Crystal	Space group	Theory	Remark	Maximum-to-minimum directional phonon thermal conductivity ratio at 300 K from r²SCAN+U	r2SCAN+U phonon thermal conductivity at 300 K in the direction of poorest heat conduction [W/(m·K)]	Orientation-averaged phonon thermal conductivity at T = 300 K from r²SCAN+U Boltzmann transport calculations [W/(m·K)]
triclinic Ba2Co(SeO3)3	P-1, triclinic	Boltzmann equation in r2SCAN+U	without scattering by spins	1.43	0.88	1.06
NiMnSc2O6	P21/c	Boltzmann equation in r2SCAN+U	without scattering by spins	1.23	4.39	4.93
tetragonal NiRhTeO6	P4_2nm, tetragonal	Boltzmann equation in r2SCAN+U	without scattering by spins	1.38	25.46	28.66
Cu2MoO5	C2/m	Boltzmann equation in r2SCAN+U	without scattering by spins	2.86	1.17	1.99
triclinic AgCoF6	P-1, triclinic	Boltzmann equation in r2SCAN+U	without scattering by spins	3.31	1.71	3.86
schafarzikite-type NiSb2O4	-	Boltzmann equation in r2SCAN+U	without scattering by spins	1.43	2.87	3.29
rhombohedral Mg8Mn3O11	R-3m, rhombohedral	Boltzmann equation in r2SCAN+U	without scattering by spins	1.61	8.77	12.34
orthorhombic MnFeGaO4	Imma, orthorhombic	Boltzmann equation in r2SCAN+U	without scattering by spins	1.05	15.41	15.64
tetragonal FeCrTeO6	P4_2nm, tetragonal	Boltzmann equation in r2SCAN+U	without scattering by spins	1.13	23.76	24.81